formula	space group	method	binding energy per atom relative to free atoms [eV/atom]	lab value
jeppeite (K2Ti6O13)	C2/m	r²SCAN	6.37	-
H-form P4O10	-	r²SCAN	5.05	cohesive energy = 4.9512 eV per atom (hexagonal, 0 K)
monoclinic KClO3	-	r²SCAN	2.94	-
kesterite-type Cu2ZnGeS4	-	r²SCAN	3.67	-
BaCuSF	P4/nmm	r2SCAN+rVV10	4.90	-
Ca2Ge	Pnma	r2SCAN+rVV10	3.56	-
AlB2-type UB2	-	r2SCAN+rVV10	6.80	cohesive energy = 430.3 kcal/mol, or 6.22 eV per atom (derived from formation enthalpy at 298 K)
MnSiO3	P2_1/c	r²SCAN	5.87	-